Computed values

HISS run on cubic boron monoarsenide [F-43m, no. 216], Cr_B, net spin 2 μB at charge +1 and 3 μB at charge 0 (remark: may be a broken-symmetry spin state; such values missed their lab check) finished: emission width at 0 K (electron capture at charge +1) = 0.12 eV
HISS run on hafnium zirconate [Pc, no. 7], Ge_Hf, net spin 1 μB at charge -1 and 0 μB at charge -2 (remark: one charge is never the lowest (negative U); such values missed their lab check) finished: emission width at 0 K (electron capture at charge -1) = 0.61 eV
HSE run on 4H-carborundum, (Si_C + F_i) complex, on the quasi-cubic site of C, net spin 1 μB at charge +2 and 0 μB at charge +1, in a metastable form at charge +1 (remark: one charge is never the lowest (negative U); such values missed their lab check) finished: emission width at 0 K (electron capture at charge +2) = 0.49 eV
HISS run on rutile germanium oxide [P4_2/mnm, no. 136], Au_Ge, net spin 0 μB at charge +1 and 1 μB at charge 0, in a metastable form at charge 0 (remark: such values missed their lab check) finished: emission width at 0 K (hole capture at charge 0) = 0.67 eV
DD-r2SCAN run on alpha-gallium(III) nitride, (In_Ga + N_i) complex, net spin 1 μB at charge 0 and 0 μB at charge -1 (remark: the pair isn't bound at some charges; such values missed their lab check) finished: emission width at 0 K (hole capture at charge -1) = 0.44 eV
HSE run on cassiterite (stannic oxide), Pd_Sn, net spin 1 μB at charge +1 and 0 μB at charge 0 (remark: such values missed their lab check) finished: emission width at 0 K (electron capture at charge +1) = 0.50 eV
HSE run on alpha-quartz silicon dioxide, (Ge_Si + Na_i) complex, net spin 1 μB at charge 0 and 0 μB at charge -1, in a metastable form at charge 0 (remark: it has rearranged away from the named sites; one charge is never the lowest (negative U); such values missed their lab check) finished: emission width at 0 K (electron capture at charge 0) = 0.66 eV, emission width at 0 K (hole capture at charge -1) = 0.62 eV
HISS run on wurtzite aluminium nitride [P6_3mc, no. 186], Mo_Al, net spin 2 μB at charge +1 and 1 μB at charge 0 (remark: the spin is unsure; such values missed their lab check) finished: emission width at 0 K (electron capture at charge +1) = 0.50 eV, emission width at 0 K (hole capture at charge 0) = 0.51 eV
r²SCAN run on baddeleyite (zirconium oxide), Sb_Zr, net spin 1 μB at charge 0 and 0 μB at charge -1 (remark: one charge is never the lowest (negative U); the host also self-traps holes; such values missed their lab check) finished: emission width at 0 K (hole capture at charge -1) = 0.51 eV
HSE run on monoclinic HfO2 [P21/c], C on O's site next to Sn on Hf's site, on the O site with 4 Hf neighbours at a mean 2.20 Å, net spin 1 μB at charge -1 and 0 μB at charge -2 (remark: one charge is never the lowest (negative U); the host also self-traps holes; such values missed their lab check) finished: emission width at 0 K (hole capture at charge -2) = 0.50 eV
HISS run on cubic indium sesquioxide, (Vac_In + Vac_O) complex, on the In site with 6 O neighbours at a mean 2.19 Å, net spin 2 μB at charge +3 and 1 μB at charge +2 (remark: the same atoms are lower as another defect; such values missed their lab check) finished: emission width at 0 K (electron capture at charge +3) = 0.50 eV
HSE run on h-BN [P63/mmc], C on N's site, net spin 0 μB at charge +1 and 1 μB at charge 0 (remark: such values missed their lab check) finished: emission width at 0 K (electron capture at charge +1) = 0.41 eV